Computed values

C10H6AgNO2 (C2/c, monoclinic) | r²SCAN+rVV10 | density of states effective mass of holes: 14 m_0 | effective density of states at the valence band edge at room temperature: 1.4e+21 cm^-3 | E(VB) − E(VB−1): 0.00 eV
Ca2(CN2)I2 (C2/m, monoclinic) | r²SCAN+rVV10 | density of states effective mass of holes: 3.4 m_0 | effective density of states at the valence band edge at room temperature: 1.6e+20 cm^-3 | E(VB) − E(VB−1): 0.05 eV
NiGeF4 (Pmn21) | r²SCAN+U | density of states effective mass of holes: 8.9 m_0 | effective density of states at the valence band edge at room temperature: 6.7e+20 cm^-3 | ΔE to next VB (same spin): 0.00 eV
SrTeO3·H2O (P21/c) | r²SCAN+rVV10 | density of states effective mass of holes: 5.6 m_0 | effective density of states at the valence band edge at room temperature: 3.3e+20 cm^-3 | E(VB) − E(VB−1): 0.04 eV